DFT results

formula & case & method & remark & carbon 1s ionisation energy referred to the adsorbate-free surface's vacuum level after calibration against a single measured line [eV] \\
\hline
α-cristobalite SiO2(101) with 4.9 Q³ silanols/nm² & C atom (bonded to 3 H and N; one of 6 alike) of intact adsorbed Ga(NMe2)3, coverage 0.61 per nm² & PBEsol ΔSCF on r²SCAN+rVV10 geometries & its lab check passed, but had no case like this; at best metastable, as a reacted form is lower & 291.24 \\